{"formula": "Pt4Ag", "sg": "Immm, No. 71", "xc": "r2SCAN", "real relative permittivity (n² − k²) at 633 nm": -20, "imaginary part of the dielectric function at 633 nm": 23}
{"formula": "Mg5TiIr6", "sg": "Immm, No. 71", "xc": "r2SCAN", "real relative permittivity (n² − k²) at 633 nm": 0.51, "imaginary part of the dielectric function at 633 nm": 15}
{"formula": "V3Cr3B4", "sg": "Amm2", "xc": "r2SCAN", "real relative permittivity (n² − k²) at 633 nm": 3.9, "imaginary part of the dielectric function at 633 nm": 27}
{"formula": "Rh3Ga", "sg": "Pmmn, No. 59", "xc": "r2SCAN", "real relative permittivity (n² − k²) at 633 nm": -10, "imaginary part of the dielectric function at 633 nm": 32}
{"formula": "SrCu5Al7", "sg": "Imm2, No. 44", "xc": "r2SCAN", "real relative permittivity (n² − k²) at 633 nm": -4.1, "imaginary part of the dielectric function at 633 nm": 32}
{"formula": "Y4Pd3Ge", "sg": "Pmm2, No. 25", "xc": "r2SCAN", "real relative permittivity (n² − k²) at 633 nm": -3.1, "imaginary part of the dielectric function at 633 nm": 14}
{"formula": "Y6ZnTe3Se2", "sg": "C2/m, No. 12", "xc": "r²SCAN+rVV10", "real relative permittivity (n² − k²) at 633 nm": 1.9, "imaginary part of the dielectric function at 633 nm": 7.3}
{"formula": "Fe2RuGa", "sg": "P4/mmm, No. 123", "xc": "r2SCAN", "real relative permittivity (n² − k²) at 633 nm": -4.0, "imaginary part of the dielectric function at 633 nm": 26}